GGA-PBEsol predicts that monoclinic ordered PtCoGe0.5Si1.5 (No. 6) has a shortest Co–X distance (X in the first shell) of 2.316 Å and a longest Co bond length in the first coordination shell of 2.950 Å.